At the HSE06 hybrid DFT level, Pt3IrSi2 in Cm shows an electronic density of states near the Fermi level (within about 0.2 eV) of 0.134 states/eV per atom. At the PBEsol+SOC level, Ba2Au4ZnGaIn2 in C222 shows an electronic density of states near the Fermi level (within about 0.2 eV) of 0.545 states/eV per atom. At the WC level, TiZr3 in P4/mmm (on the lattice of TiTa3) shows an electronic density of states near the Fermi level (within about 0.2 eV) of 1.248 states/eV per atom and a ⟨vF⟩ of 4.017 10⁵ m/s. At the r2SCAN+rVV10 level, Y3Co2Ga in P4/mmm shows an electronic density of states near the Fermi level (within about 0.2 eV) of 0.495 states/eV per atom, a spin polarization around the Fermi energy of -2.86 % and a largest single-site spin moment (m_max) of 1.528 μ_B. According to DFT-LDA, LaPdAs2 in R-3m has an electronic density of states near the Fermi level (within about 0.2 eV) of 0.635 states/eV per atom and a ⟨vF⟩ of 3.470 10⁵ m/s. At the DFT-LDA level, Mn7Pd in Im-3m shows an electronic density of states near the Fermi level (within about 0.2 eV) of 1.760 states/eV per atom, a spin polarization around the Fermi energy of -43.12 % and a largest single-site spin moment (m_max) of 3.475 μ_B. At the rMGGAC level, Co2Al3 in I4/mmm shows an electronic density of states near the Fermi level (within about 0.2 eV) of 0.269 states/eV per atom, a spin polarization around the Fermi energy of 51.37 % and a largest single-site spin moment (m_max) of 0.821 μ_B. At the r2SCAN-L level, AlBNP in Pmm2 (-3% biaxial strain in the (010) plane) shows an electronic density of states near the Fermi level (within about 0.2 eV) of 0.154 states/eV per atom, a ⟨vF⟩ of 8.822 10⁵ m/s and a direction-averaged in-plane stress σip (positive for tension) of -6.846 GPa. According to MS2, ZrVAl2 in I4/mmm has an electronic density of states near the Fermi level (within about 0.2 eV) of 0.530 states/eV per atom and a ⟨vF⟩ of 4.318 10⁵ m/s. At the DFT (PBEsol) level, full-Heusler MnCo2Al (+1.2% biaxial strain in the (111) plane) shows an electronic density of states near the Fermi level (within about 0.2 eV) of 0.545 states/eV per atom, a ⟨vF⟩ of 1.613 10⁵ m/s, a spin polarization around the Fermi energy of 80.66 %, a largest single-site spin moment (m_max) of 2.615 μ_B, an elastic strain energy of 4.821 meV per atom and a direction-averaged in-plane stress σip (positive for tension) of 5.614 GPa. According to DFT-LDA, LiS8 in P-1 (at 3 GPa) has an electronic density of states near the Fermi level (within about 0.2 eV) of 0.222 states/eV per atom. At the r2SCAN-L level, InGa2BSb4 in R3m shows an electronic density of states near the Fermi level (within about 0.2 eV) of 0.063 states/eV per atom. According to DFT (PBEsol), GaIn3As4 in P-3m1 (+3% shear strain between [1-100] and [0001]) (remark: doubtful) has an electronic density of states near the Fermi level (within about 0.2 eV) of 0.417 states/eV per atom. At the PBEsol+SOC level, SrCaIr4Ge4 in Cmmm (+1.5% biaxial strain in the (001) plane) shows an electronic density of states near the Fermi level (within about 0.2 eV) of 0.281 states/eV per atom. According to optB88-vdW, PtTe in R-3m (+1.6% biaxial strain in the (0001) plane, other dimensions held) has an electronic density of states near the Fermi level (within about 0.2 eV) of 0.534 states/eV per atom, a ⟨vF⟩ of 6.753 10⁵ m/s, an elastic strain energy of 7.367 meV per atom and a direction-averaged in-plane stress σip (positive for tension) of 2.791 GPa. At the DFT (PBEsol) level, rhombohedral Sb in R-3m (remark: doubtful: the k-mesh, or the interpolation on it, may be too coarse) shows an electronic density of states near the Fermi level (within about 0.2 eV) of 0.072 states/eV per atom. At the DFT (PBEsol) level, Y2Pt3PdZn2 in P3m1 shows an electronic density of states near the Fermi level (within about 0.2 eV) of 0.393 states/eV per atom, a Hill-averaged shear modulus GH of 47.24 GPa, a polycrystalline Young's modulus (Hill) of 126.8 GPa, a second-order elastic constant C11 of 204.9 GPa, a second-order elastic constant C12 of 117.9 GPa and a second-order elastic constant C13 of 91.90 GPa. According to DFT (PBEsol), LuRu3B2 in P6/mmm has an electronic density of states near the Fermi level (within about 0.2 eV) of 0.599 states/eV per atom, a direction-averaged ωp of 4.492 eV, an intraband plasma frequency ωp (E ∥ ab) of 3.834 eV, a Drude plasma energy ħω_p along the c axis of 5.580 eV, an orientation-averaged ρλ product of 11.43 10⁻¹⁶ Ω m² and a ρ0λ within the basal plane of 13.68 10⁻¹⁶ Ω m². At the r2SCAN meta-GGA level, ScZrP2 in I41/amd shows an electronic density of states near the Fermi level (within about 0.2 eV) of 0.337 states/eV per atom. At the DFT (PBEsol) level, SrPd2Al3 in P6/mmm shows an electronic density of states near the Fermi level (within about 0.2 eV) of 0.605 states/eV per atom, a Hill-averaged shear modulus GH of 47.14 GPa, a polycrystalline Young's modulus (Hill) of 121.6 GPa, a second-order elastic constant C11 of 143.8 GPa, a second-order elastic constant C12 of 49.63 GPa and a second-order elastic constant C13 of 77.70 GPa. According to MS0, Ta3WCo2 in Fmm2 has an electronic density of states near the Fermi level (within about 0.2 eV) of 0.813 states/eV per atom. According to HISS, ζ′-Au5Sn (-0.75% uniaxial strain along [0001]) has an electronic density of states near the Fermi level (within about 0.2 eV) of 0.209 states/eV per atom. According to DFT (PBEsol), Mg4IrAuSn2 in P-6m2 has an electronic density of states near the Fermi level (within about 0.2 eV) of 0.267 states/eV per atom. According to r2SCAN meta-GGA, La2Co4Sb3As in Amm2 has an electronic density of states near the Fermi level (within about 0.2 eV) of 0.428 states/eV per atom, a spin polarization around the Fermi energy of -11.58 % and a largest single-site spin moment (m_max) of 1.069 μ_B.